DFT results

compound  symmetry  system  theory  result
Bi3InTe6  Cmc21  -  DFT-HSE06  calculated smallest direct gap 0.667 eV
MgPd₅Te  P4/mmm  Se at the Te position (SeTe), substitution level 1/4  DFT-r2SCAN  DOS near E_F (about ±0.4 eV) 0.298 states/eV per atom